Al2O3-covered Al0.25Ga0.75N(0001), Ga atom (bonded to 3 N at 1.97 to 2.02 Å; 1.9 Å from the defect's centre; 3.4 Å into the Al0.25Ga0.75N from the interface at the Ga face (0001) of Al0.25Ga0.75N) at an N vacancy (charge 0; spin moment 1 μB; 4.0 Å into the Al0.25Ga0.75N from the interface at the Ga face (0001) of Al0.25Ga0.75N) in a stack by PBEsol ΔSCF on HSE06 geometries (remark: atoms' shifts narrowly missed their lab check; one small model of the interface; the glass has partly ordered) => initial-state part of the Ga 2p shift (relative to the same atom without the defect) 0.18 eV, final-state (screening) part of the Ga 2p shift (relative to the same atom without the defect) -0.56 eV